{"formula": "Pd2TeS3", "sg": "P2_1, #4", "xc": "DFT (PBE)", "formation energy [eV per atom]": -0.1}
{"formula": "Zr3Cu2Au2Pb2", "sg": "Amm2, #38", "xc": "optB88-vdW", "formation energy [eV per atom]": -0.1}
{"formula": "MgPtO2", "sg": "R-3m", "xc": "DFT (PBE)", "formation energy [eV per atom]": -1.4}
{"formula": "VSn3S8", "sg": "P-3m1, #164", "case": "2D form, 1 layer", "xc": "PET-OMat-S (machine-learned potential)", "remark": "doubtful: it includes the strain energy of another functional's geometry", "formation energy [eV per atom]": -0.4}
{"formula": "PbSnO2", "sg": "I-4m2, #119", "case": "2D form, 1 layer", "xc": "MACE-MPA-0 (machine-learned potential)", "remark": "doubtful: it includes the strain energy of another functional's geometry", "formation energy [eV per atom]": -1.3}
{"formula": "Se3S", "sg": "Im-3m, #229", "xc": "PBEsol+D3(BJ)", "formation energy [eV per atom]": 0.1}
{"formula": "Sr2HfSnO6", "sg": "I4/m, #87", "xc": "DFT (PBEsol)", "remark": "doubtful: it includes the strain energy of another functional's geometry", "formation energy [eV per atom]": -3.0}
{"formula": "Mg3SbAs", "sg": "Cmme, #67", "xc": "PET-OMat-S (machine-learned potential)", "formation energy [eV per atom]": -0.3}
{"formula": "rhombohedral GeSe", "case": "2D form, 1 layer", "xc": "rev-vdW-DF2", "formation energy [eV per atom]": -0.1}
{"formula": "H4MnO2BrCl", "sg": "Cm", "xc": "r2SCAN meta-GGA", "remark": "not the ground state", "formation energy [eV per atom]": -1.2}
{"formula": "TiSiO4", "sg": "Cmmm, #65", "xc": "DFT (PBEsol)", "formation energy [eV per atom]": -2.9}
{"formula": "ZrTiSi4", "sg": "F222, #22", "xc": "DFT (PBEsol)", "remark": "doubtful: it includes the strain energy of another functional's geometry", "formation energy [eV per atom]": -0.6}
{"formula": "ScInGa2O6", "sg": "Cm, #8", "xc": "DFT (PBEsol)", "formation energy [eV per atom]": -2.3}
{"formula": "Ta2Nb2SSe7", "sg": "Cm, #8", "xc": "MACE-MPA-0 (machine-learned potential)", "remark": "doubtful: it includes the strain energy of another functional's geometry", "formation energy [eV per atom]": -0.8}
{"formula": "PbCdTe2", "sg": "R-3m, #166", "xc": "BLYP", "remark": "doubtful: it includes the strain energy of another functional's geometry", "formation energy [eV per atom]": -0.3}
{"formula": "YLuAsBi", "sg": "R3m, #160", "xc": "PET-OMAD-S (machine-learned potential)", "formation energy [eV per atom]": -1.1}
{"formula": "orthorhombic SiS2", "sg": "Ibam", "xc": "PBE+D3(BJ)", "formation energy [eV per atom]": -0.7, "experiment": "formation enthalpy = -250.6 kJ/mol (298 K)"}
{"formula": "LaNi2As2", "sg": "I4/mmm, #139", "xc": "PET-OMat-S (machine-learned potential)", "formation energy [eV per atom]": -0.8}
{"formula": "Si5C3Sn2", "sg": "Cm, #8", "xc": "AM05", "remark": "doubtful: it includes the strain energy of another functional's geometry", "formation energy [eV per atom]": 0.3}
{"formula": "InGaTe5", "sg": "I-4, #82", "xc": "r2SCAN meta-GGA", "remark": "doubtful: it includes the strain energy of another functional's geometry", "formation energy [eV per atom]": -0.3}
{"formula": "InAlSb2", "sg": "R3m", "xc": "DFT-LDA", "formation energy [eV per atom]": -0.1}
{"formula": "NbWMo2S8", "sg": "P-6m2, #187", "xc": "DFT-LDA", "formation energy [eV per atom]": -1.1}
{"formula": "CdZnSnO4", "sg": "Imma, #74", "xc": "SevenNet-l3i5 (machine-learned potential)", "formation energy [eV per atom]": -1.3}
{"formula": "ZnAuGe2", "sg": "Pmn2_1, #31", "xc": "DFT (PBE)", "formation energy [eV per atom]": 0.1}